Simulation summary

Compound, Space group, System, Functional, Remark, Result
orthorhombic BaSrCuAs2, "Cmc21, orthorhombic", -, DFT (r2SCAN), doubtful: it relaxed to a cell whose proportions differ from the given one's by over 8%, frequency of the lowest Γ-point optical mode (negative values denote imaginary frequencies) 43.13 cm⁻¹
monoclinic ordered Ta0.25Nb0.75As0.5P0.5, "Cm, monoclinic", under biaxial strain of -3.6% in the (001) plane, N12, -, frequency of the lowest Γ-point optical mode (negative values denote imaginary frequencies) 147.1 cm⁻¹
orthorhombic Ga6AlAsSb6, "Imm2, orthorhombic", "uniaxial [100] strain of +1%, laterally clamped", PET-OMAD-S (machine-learned potential), -, frequency of the lowest Γ-point optical mode (negative values denote imaginary frequencies) 36.72 cm⁻¹
tetragonal ordered In0.25Ga0.25Al0.5P, "P-42m, tetragonal", uniaxially strained by +0.8% along [001], DFT (PBEsol), -, frequency of the lowest Γ-point optical mode (negative values denote imaginary frequencies) 76.65 cm⁻¹
cubic Hf3SnO8, "P-43m, cubic", -, HSE12s+SOC, -, frequency of the lowest Γ-point optical mode (negative values denote imaginary frequencies) 116.6 cm⁻¹
SrBiAsO6, P312, -2.4% biaxial strain in the (0001) plane, DFT (PBEsol), -, frequency of the lowest Γ-point optical mode (negative values denote imaginary frequencies) 101.8 cm⁻¹
orthorhombic ordered Sn0.125Ge0.125Si0.75, "Pmm2, orthorhombic", -, vdW-DF2, -, frequency of the lowest Γ-point optical mode (negative values denote imaginary frequencies) 73.51 cm⁻¹
orthorhombic PtSnSe, "Pca21, orthorhombic", -, DFT (PBEsol), -, frequency of the lowest Γ-point optical mode (negative values denote imaginary frequencies) 78.70 cm⁻¹; isotropic average of the lattice thermal conductivity tensor at room temperature 11.97 W m⁻¹ K⁻¹; average lattice thermal conductivity of the isotopically pure crystal at room temperature 12.20 W m⁻¹ K⁻¹